First-principles data

Task: estimate the DFT (r2SCAN) result for Ti2RuCu (space group P4/mmm).
Answer: number of electrons in occupied 3d states per Ti atom 2.9, centroid of the occupied Ti 3d PDOS (EF = 0) -2.21 eV, number of electrons in occupied 4d states per Ru atom 7.4, centroid of the occupied Ru 4d PDOS (EF = 0) -2.97 eV, number of electrons in occupied 3d states per Cu atom 9.6 and centroid of the occupied Cu 3d PDOS (EF = 0) -3.61 eV

Task: estimate the r2SCAN+rVV10 result for C15H20Cl2SiZr (space group No. 2).
Answer: conduction-band density-of-states effective mass 11 m0, effective density of states in the conduction band at 300 K 8.9e+20 per cm³, splitting between the lowest and second-lowest conduction bands 0.01 eV, effective mass (holes) 28 m0, hole DOS effective mass 14 m0 and effective density of states at the valence band edge at 300 K 1.3e+21 per cm³

Task: estimate the r2SCAN shifted to the HSE06 gap result for SrPd(SO4)2 (space group No. 148).
Answer: lowest photon energy with direct absorption coefficient α_dir ≥ 1 μm⁻¹ 3.55 eV, theoretical blueshift of the absorption onset from the bandgap 0.06 eV, lowest photon energy with direct absorption coefficient α_dir ≥ 10 μm⁻¹ 4.36 eV, direct optical absorption coefficient α at λ = 589 nm 0.00 per μm and limiting efficiency of a 0.5-micrometre-thick solar cell based on the direct absorption spectrum 1.0 %

Task: estimate the DFT (r2SCAN) result for PbB5O7F3 (space group No. 36).
Answer: conduction-band density-of-states effective mass 9.7 m0, effective density of states in the conduction band at 300 K 7.6e+20 per cm³, splitting between the lowest and second-lowest conduction bands 0.00 eV, effective mass (holes) 2.4 m0, hole DOS effective mass 3.6 m0 and effective density of states at the valence band edge at 300 K 1.7e+20 per cm³

Q: What does hybrid DFT (HSE06) give for NaYCu2P2 (space group No. 164)?
A: The theoretical electronic band gap is 0.00 eV.

Q: What does DFT (r2SCAN) give for Hf6SnC (space group No. 148)?
A: The DOS at EF with SOC is 0.61 per eV per atom.

Q: What does DFT (r2SCAN) give for Pd2AuAl2 (space group No. 127)?
A: The theoretical electronic band gap is 0.00 eV.

Task: estimate the r2SCAN+U shifted to the HSE06 gap result for MgZn4Co6O16 (space group No. 8).
Answer: theoretical blueshift of the absorption onset from the bandgap 0.06 eV, lowest photon energy with direct absorption coefficient α_dir ≥ 10 μm⁻¹ 1.82 eV, direct optical absorption coefficient α at λ = 589 nm 14 per μm and limiting efficiency of a 0.5-micrometre-thick solar cell based on the direct absorption spectrum 25.8 %

Task: estimate the hybrid DFT (HSE06) result for BiCuRuO5 (space group No. 15).
Answer: theoretical electronic band gap 0.45 eV

Q: What does DFT (r2SCAN) give for Sr2Pd5Pt5 (space group Pmmm)?
A: The reflectance at a wavelength of 450 nm is 62 %, the reflectance at a wavelength of 550 nm is 63 %, the reflectance at a wavelength of 633 nm is 64 % and the reflectance at a wavelength of 650 nm is 65 %.

Q: What does DFT (r2SCAN) give for TlHgRu2O8 (space group No. 12)?
A: The conduction-band density-of-states effective mass is 3.6 m0, the effective density of states in the conduction band at 300 K is 1.7e+20 per cm³, the splitting between the lowest CB and the next like-spin CB is 0.13 eV, the effective mass (holes) is 2.1 m0, the hole DOS effective mass is 3.4 m0 and the effective density of states at the valence band edge at 300 K is 1.6e+20 per cm³.

Q: What does r2SCAN+rVV10 give for BiCuP2Se6 (space group No. 148)?
A: The ΔHf is -0.22 eV atom⁻¹.